With r²SCAN+U, we obtain for AgNiScF<sub>6</sub> in No. 163 a single-crystal elastic constant C11 of 107 GPa, a single-crystal elastic constant C12 of 66.0 GPa, a single-crystal elastic constant C13 of 40.5 GPa, a single-crystal elastic constant C33 of 44.4 GPa, a single-crystal elastic constant C44 of 14.2 GPa and a single-crystal elastic constant C15 of 5.0 GPa.